## SnIrLu [No. 189], (10-10) surface, d_slab = 12.9 Å
BEEF-vdW results
remark: doubtful: it includes the strain energy of another functional's geometry
specific surface energy: 1.36 J/m2

## ZrHf3Sc4N8 [No. 166], C_N (next to 2 Hf, 3 Sc and 1 Zr), 1 of 16 replaced
PBEsol results
substitution energy E_sub: 2.16 eV

## half-Heusler IrZrAs
SevenNet-l3i5 (machine-learned potential) results
volume: 19.6 Å³/atom

## Pt5Rh2Ag2 [No. 44]
r²SCAN results
volume: 15.3 Å³/atom

## VCrMnSi [F-43m], (110) surface, 4.0 Å film
PBEsol+DMFT results
calculated VBM–CBM gap: 0.00 eV

## Au5Zn4Ge [P4/mmm], (101) surface, 9.4 Å film
HSE12s results
calculated VBM–CBM gap: 0.00 eV

## KCsS2 [No. 189]
PET-OMAD-S (machine-learned potential) results
volume: 34.2 Å³/atom

## RuAsSe [No. 4], Ge_As (site 1 of 2), 1 of 12 replaced
r²SCAN results
substitution energy E_sub: 0.96 eV

## IrO2 [P42/mnm], (101) surface, 10.3 Å film
r²SCAN results
work function Φ: 5.34 eV

## Ba2BO3Br [P-3m1]
GW (G0W0 from r2SCAN) results
calculated largest Eg near the Fermi energy: 4.958 eV
calculated electronic gap between occupied and empty levels: 4.958 eV

## SnAlV6 [No. 200], Si_Al, 1 of 4 replaced
PBEsol+DMFT results
largest long-lived d-shell local moment in the paramagnetic state: 0.445 Bohr magnetons
maximum instantaneous local moment of a d shell: 1.950 Bohr magnetons

## PdZrGe [No. 62], Sn_Ge, 1 of 8 replaced
r²SCAN results
substitution energy E_sub: 0.87 eV

## Ta2W3C5 [P-6m2], neutral C vacancy (next to 6 Ta), 40-atom cell
PBEsol results
DOS near EF (about ±0.4 eV): 0.358 states/eV per atom

## PdHf2Ge2 [No. 127], As_Ge, 1 of 12 replaced
PBEsol results
substitution energy E_sub: 0.11 eV

## In4AsSb3 [No. 2], P_As, 1 of 4 replaced
GAM results
remark: doubtful: it includes the strain energy of another functional's geometry
substitution energy E_sub: 0.24 eV

## double perovskite IrCeSr2O6, (010) surface, d_slab = 11.7 Å
r²SCAN results
specific surface energy: 1.22 J/m2

## NaKCsI3 [No. 12]
MACE-MPA-0 (machine-learned potential) results
ΔEf: -1.54 eV/atom

## Cd2HgTe3 [P-4m2], neutral Te-on-Hg antisite, 24-atom cell
v2-sregTM results
calculated largest Eg near the Fermi energy: 0.495 eV
calculated electronic gap between occupied and empty levels: 0.495 eV

## Bi2Fe [No. 140], Sn_Bi, 1 of 16 replaced
SevenNet-0 (machine-learned potential) results
substitution energy E_sub: -0.41 eV

## TaFeBa2O6 [No. 123], V_O (q = 0) (next to 2 Fe), supercell of 30 atoms
HSE06 results
remark: not the ground state
DOS near EF (about ±0.4 eV): 0.057 states/eV per atom
spin polarisation in the vicinity of the Fermi level: -79.54 %
cell spin magnetic moment: 13.04 Bohr magnetons
maximum site-projected spin moment: 3.912 Bohr magnetons

## ZnTiSc2N [No. 123], V_N (q = 0), 30-atom supercell, referenced to the pure elements
SevenNet-l3i5 (machine-learned potential) results
formation enthalpy: 3.68 eV

## AlGaMgSe2Te2 [No. 5]
LDA results
remark: doubtful
electron band mass: 0.25 m_e

## Pt3RhCa2 [No. 166], Ir_Pt, 1 of 12 replaced
r²SCAN results
unit-cell edge length a: 5.380 Å
lattice parameter c: 13.13 Å
mean dopant–neighbour distance over the 6 closest atoms: 2.647 Å
relative change in volume per atom: -0.287 %

## Al7P4Sb2As [No. 1]
r²SCAN results
bulk elastic modulus: 77 GPa